Calculated properties

Compound & Symmetry & Case & Method & Remark & Result \\
\hline
Ta2NbAl9 & C2/m & - & SevenNet-0 (machine-learned potential) & - & formation energy -0.35 eV/atom \\
Ga$_{3}$InCu$_{4}$O$_{8}$ & P2/m & Hg-on-Cu substitution (site 1 of 2), 1 in 8 & r2SCAN & - & a-axis length 5.332 angstrom; unit cell dimension b 3.046 angstrom; lattice parameter c 11.69 angstrom; average bond length at the dopant site (2 nearest neighbors) 2.158 angstrom; relative change in volume per atom 2.492 % \\
(001)-oriented Zr$_{2}$HfN$_{3}$ surface & I4/mmm & 6.9 Å film & r2SCAN & doubtful: it includes the strain energy of another functional's geometry & specific surface energy 1.63 J/m^2 \\
(11-20)-oriented Cd$_{2}$PI surface & R3m & 6.5 Å film & PBE+D3 & - & VBM depth below vacuum 5.17 eV \\
Pb5Se4Te & C2/m & (110) surface, 8.2 Å film & PBEsol & - & average nearest-neighbour interatomic distance 2.843 angstrom; separation of the film's two opposite outermost atomic planes 7.160 angstrom; shortest interatomic distance 2.741 angstrom \\
(110)-oriented rock-salt MgS surface & Fm-3m & 9.2 Å film & PW91 & doubtful: it includes the strain energy of another functional's geometry & specific surface energy 0.94 J/m^2 \\
GdSb & - & film with its surfaces parallel to the (001) planes, about 9 Å thick & PBEsol & - & maximum spin magnetic moment on a single atom 7.124 Bohr magnetons \\
HgS & - & film with its surfaces parallel to the (110) planes, about 12 Å thick, with Se for the outermost S & HSE06@PBE & - & VBM depth below vacuum 5.80 eV \\